compound & space group & system & functional & result \\
\hline
orthorhombic Al4SiO4 & Cmc2_1 & - & PBEsol & 50th-percentile optical transition energy 5.508 eV \\
orthorhombic Al4CO4 & Cmc2_1 & uniaxial strain ε = -1% along [100] & HSE06+BSE & 50th-percentile optical transition energy 8.603 eV \\
rhombohedral VCoNiSi3 & R3m & uniaxial strain ε = +2.25% along [1-100] & mBJ & 50th-percentile optical transition energy 2.291 eV \\
tetragonal Sr2Ca2AsBiO & I4mm & +1.5% (110) biaxial strain & r2SCAN & 50th-percentile optical transition energy 4.035 eV; strain energy 3.909 meV/atom; avg. in-plane stress (+ = tension) 1.597 GPa \\
Cr2MoS2Se4 & P3m1 & - & rVV10 & 50th-percentile optical transition energy 2.677 eV \\
orthorhombic PbS & Cmcm & - & LDA & 50th-percentile optical transition energy 2.912 eV \\
tetragonal Li2BaSiO4 & I-42m & -2% (100) biaxial strain & G0W0+BSE & 50th-percentile optical transition energy 10.82 eV \\
orthorhombic SeO2 & Pmc2_1 & - & r²SCAN+D3(BJ) & 50th-percentile optical transition energy 7.241 eV \\
In4Al2Sb3As3 & P-4m2 & +1.2% biaxial strain in the (001) plane & TASK & 50th-percentile optical transition energy 4.375 eV \\
monoclinic MgHg2S3 & Cm & Imm2 atomic arrangement & DD-PBE0 & 50th-percentile optical transition energy 5.621 eV \\
trigonal InAl5As4P2 & P3m1 & - & r2SCAN & 50th-percentile optical transition energy 4.878 eV \\
cubic GeF4 & I-43m & - & LDA & 50th-percentile optical transition energy 12.59 eV \\
triclinic InSO3H & P-1 & using the InSeO3H cell parameters & r2SCAN & 50th-percentile optical transition energy 7.886 eV \\
Ca2CdZnSe4 & Amm2 & - & BEEF-vdW & 50th-percentile optical transition energy 4.963 eV; energy per atom referenced to the I-42m atomic arrangement 8.941 meV/atom \\
Cd3MgS3Se & Amm2 & - & HSE06+BSE & 50th-percentile optical transition energy 5.383 eV \\
monoclinic Ba2Bi2O5 & P2_1/c & - & HLE17 & 50th-percentile optical transition energy 6.705 eV \\
trigonal Al2Ga2P3As & P3m1 & - & r2SCAN & 50th-percentile optical transition energy 4.967 eV \\
rhombohedral SrHfS3 & R-3 & - & PBEsol & 50th-percentile optical transition energy 5.154 eV; reciprocal of the direction-averaged inverse hole effective mass 0.582 m₀ \\
monoclinic Pb2HgO2Cl2 & C2/m & +2.4% (010) biaxial strain & r²SCAN+rVV10 & 50th-percentile optical transition energy 6.595 eV; strain energy 3.478 meV/atom; avg. in-plane stress (+ = tension) 1.208 GPa \\
zircon-type ScVO4 & I4_1/amd & uniaxial strain ε = -3.6% along [001] & r2SCAN & 50th-percentile optical transition energy 6.942 eV; strain energy 13.86 meV/atom; uniaxial stress σ (positive in tension) -10.64 GPa \\
tetragonal YbFCl & P4/nmm & under 12 GPa & WC & 50th-percentile optical transition energy 8.181 eV \\
monoclinic SnGaF5 & C2/c & - & HSE06+BSE & 50th-percentile optical transition energy 6.663 eV \\
hexagonal LaF3 & P6_3/mmc & uniaxial strain ε = +2% along [0001] & TASK & 50th-percentile optical transition energy 13.99 eV \\
orthorhombic PbCO3 & Pmmn & - & SCAN & 50th-percentile optical transition energy 7.249 eV \\